{"formula": "Mo(110) (clean surface)", "case": "ordered monolayer of the sulfonic acid C6H6O3S (R-SO3H → RSO3* + ½ H2, R = phenyl), packing density 4.77 molecules/nm², 2 per supercell", "xc": "rev-vdW-DF2", "remark": "this kind of calculation missed its lab check; such changes were mostly too negative", "change in work function on coating [eV]": -2.87}
{"formula": "unpassivated InP(110) surface", "case": "etch step *In + *PH2 + HF(g) → *In-F + PH3(g) (HF turning PH2 into PH3; once the site has reacted with 2 HF), simulation box with 1.47 nm² in-plane area", "xc": "r²SCAN+rVV10", "remark": "the saddle covers only a later part of the step; so low a frequency is only rough", "lower bound on the transition state's imaginary frequency [cm-1]": 97}
{"formula": "reaction Ni(CH2CHCH2)(Cp)* → Ni(Cp)* + CH2CHCH2* on Ni-terminated δ-Ni2Si(100) (axes b < a < c)", "xc": "rev-vdW-DF2", "remark": "this method missed its lab check; an adsorbate's ring lies on the surface, and has nearly left its metal; the saddle is mainly another motion than the bond's breaking", "activation barrier from the adsorbed reactant [eV]": 0.18}
{"formula": "hcp titanium", "case": "titanium-vacancy-assisted migration of titanium-site platinum, path: the lowest for long-range travel within one plane", "xc": "RPBE", "remark": "a rival form or path lies close; the same calculation in PBEsol missed its lab check", "migration volume (positive if pressure raises the barrier) [Å³]": 2.0, "slope of the migration barrier with tensile biaxial strain in the (001) plane [meV/%]": -28, "slope of the migration barrier with tensile strain under uniaxial stress along [100] (minimum over orientations) [meV/%]": -34, "slope of the migration barrier with tensile strain under uniaxial stress along [100] (maximum over orientations) [meV/%]": 43}
{"formula": "hydroxylated (0001) surface of α-Al2O3 with a bridging OH density of 15.3 nm⁻²", "case": "reaction O-H* + O-Si(SiCl3)Cl2* → (O)2Si(SiCl3)Cl* + HCl (later ligand exchange; following O-H* + Si2Cl6 → O-Si(SiCl3)Cl2* + HCl; the grafted Si is bonded to one O and two OH of the surface; SiCl3 = trichlorosilyl), slab model with a 1.37 nm² lateral cell", "xc": "RPBE//r²SCAN+rVV10", "remark": "not checked against measurements", "reaction energy (to the separated products, at the best site found) [eV]": -0.05}
{"formula": "lone Al adatom on stepped Au(111) at the B step (triangular microfacet)", "xc": "r²SCAN+rVV10", "remark": "this method missed its lab check on barriers; the adatom is metastable, as it's lower once it enters or rearranges the surface", "hopping barrier on the upper terrace [eV]": 0.099, "barrier for descending the step by a hop, from its upper edge [eV]": 0.266, "Ehrlich-Schwoebel barrier by a hop (descent saddle less terrace saddle) [eV]": 0.110, "barrier for descending the step by exchange, from its upper edge [eV]": 0.018, "Ehrlich-Schwoebel barrier by exchange (descent saddle less terrace saddle) [eV]": -0.139}
{"formula": "amorphous indium gallium zinc oxide with an atomic ratio of In:Ga:Zn = 1:2:1", "case": "O atom (bonded to 2 Ga and 1 Zn; 2.91 Å from the defect) at interstitial H (charge -1; as H on metal; nearest metals Ga at 1.6 Å, Zn at 2.2 Å, Zn at 2.6 Å, Ga at 3.1 Å and Ga at 3.2 Å)", "xc": "LAK on r²SCAN geometries", "remark": "such values missed their lab check; a learned potential made the glass; usually not the lowest form at this charge; includes a lasting rearrangement of the glass", "quadrupole coupling C_Q of ¹⁷O [MHz]": 4.80}
{"formula": "Cu", "sg": "Fm-3m", "case": "Ag-P pair (Ag on Cu's site and P on Cu's site), 108-site supercell, 3.61 Å apart, on lattice sites 3.57 Å apart, sharing 4 host neighbours", "xc": "RPBE on rescaled r²SCAN geometries", "remark": "the same calculation in r2SCAN missed its lab check on indium's pairs in Cu and Ag", "binding energy (positive if they attract) [eV]": 0.000}
{"formula": "cubic BN (boron nitride)", "sg": "#216", "case": "carbon atom occupying a boron lattice site complexed with a carbon atom occupying a boron lattice site, charge +1, spin 1/2, about Cs symmetry, nucleus: B with 4 N at 1.55 to 1.57 Å, 2.34 Å from the atom with the most spin", "xc": "PBEsol on HSE06 geometries", "isotropic ¹¹B hyperfine coupling a [MHz]": 20.4, "axial ¹¹B hyperfine coupling b (A∥ = a + 2b) [MHz]": 1.56, "quadrupole coupling eQVzz/h of ¹¹B [MHz]": 0.36, "net spin on the atom (in its Voronoi cell) [electrons]": 0.023}
{"formula": "amorphous Si3N4 at surface coverages of 4.3 nm⁻² for NH2 and 4.3 nm⁻² for NH", "case": "band of the antisymmetric N-H stretch of hydrogen-bonded NH2 bonded to Si (one mode per cell) at the reacting site after the step N-H* + HfCl4 → N-HfCl3* + HCl, computational cell 1.2 nm² in area", "xc": "rev-vdW-DF2", "remark": "such values missed their lab check in r2SCAN+rVV10; one small patch, and a learned potential made the glass; the product may have lower forms", "harmonic wavenumber [cm-1]": 3499}
{"formula": "monoclinic zirconia", "case": "silicon atom occupying a zirconium lattice site complexed with a carbon atom occupying an oxygen lattice site, charge +3, at a 3-fold site of O, C1 symmetry, local vibrational mode: the 3rd highest of 3", "xc": "HSE06 at r²SCAN's lattice", "remark": "its lab check passed, but had no case like this; may lie within the host's longitudinal optical band", "harmonic wavenumber [cm-1]": 832}
{"formula": "bare Ir(111)", "case": "gain peak (mostly the antisymmetric C-H stretch of CH3 bonded to C) in the infrared difference spectrum (after less before, reacting groups only, field normal to the surface, 20 cm-1 line width) of the step ZnEt* → Zn* + Et* (earlier: ZnEt2 dissociates at its bond to Et), 1.0 nm² cell", "xc": "r²SCAN+rVV10", "remark": "not checked against measurements; noisy force constants; the product may have lower forms", "infrared intensity gained (per cell, as that of one line of the same height) [km/mol]": 18}
{"formula": "AlN (aluminum nitride)", "case": "silicon atom occupying an aluminum lattice site complexed with a scandium atom occupying an aluminum lattice site, charge 0, spin 1/2, about C1 symmetry, nucleus: N with 4 Al at 1.86 to 1.90 Å, 3.58 Å from the atom with the most spin", "xc": "HSE06 hybrid DFT", "isotropic ¹⁴N hyperfine coupling a [MHz]": 35.9, "axial ¹⁴N hyperfine coupling b (A∥ = a + 2b) [MHz]": 2.07, "quadrupole coupling eQVzz/h of ¹⁴N [MHz]": -0.15, "field-gradient asymmetry η": 0.78, "net spin on the atom (in its Voronoi cell) [electrons]": 0.061, "net s spin on the atom (in its PAW sphere) [electrons]": 0.011}
{"formula": "amorphous HfO2 bearing 6.7 OH groups per square nanometer", "case": "surface Hf atom (bonded to 6 O, and to F of the adsorbate; 3.1 Å below the adsorbate-free surface's top heavy atom) beside intact adsorbed CF2, adsorbate coverage of 0.84 per nm²", "xc": "r²SCAN ΔSCF on r²SCAN+rVV10 geometries", "remark": "its lab check passed, but had no case like this; one small patch, and a learned potential made the glass; partly dissociated, with a bond stretched by over 18%; at best metastable, as a reacted form is lower; a bond of the surface opens; less sure for a transition metal in a compound", "core-level Hf 4f7/2 binding-energy shift (relative to the substrate's own line) [eV]": 0.43, "initial-state part of the Hf 4f7/2 shift (relative to the substrate's own line) [eV]": 0.28, "final-state (screening) part of the Hf 4f7/2 shift (relative to the substrate's own line) [eV]": 0.15}
{"formula": "GaP", "sg": "F-43m", "case": "recoiling Ga atom, bonded to 4 P, 144-atom cell at 0 K, kicked along [-1 0.15 0.55], 46° from pointing at a bonded neighbour, on a line that passes 1.1 Å from the P atom 4.4 Å ahead, one trajectory after a recoil of 27.1 eV", "xc": "HSE06 on r²SCAN geometries", "remark": "not checked against measurements; may depend on the cell's size, as an interstitial ended nearer an image of its vacancy; run without spin, though a magnetic state lies lower", "energy stored in the relaxed damage [eV]": 7.91}
{"formula": "Si2H6* → 2 SiH3* reaction on silicon-terminated tetragonal MoSi2(112) precovered with 16.9 fluorine atoms per nm²", "case": "slab area 1.24 × 10⁻¹⁴ cm² per cell", "xc": "harmonic transition-state theory on RPBE//rev-vdW-DF2", "remark": "the surface itself rearranges; the layer has a lower arrangement that the search missed; the layer rearranges into a higher form than its reference, and a lower one may exist; may include a further rebuilding of the surface; only an estimate, as no saddle converged; the reactant is unbound in this method, so this means little", "log10 of the forward rate constant in s⁻¹ (200 °C)": -30.7, "log10 of the forward rate constant in s⁻¹ (300 °C)": -23.2, "log10 of the forward rate constant in s⁻¹ (400 °C)": -17.8}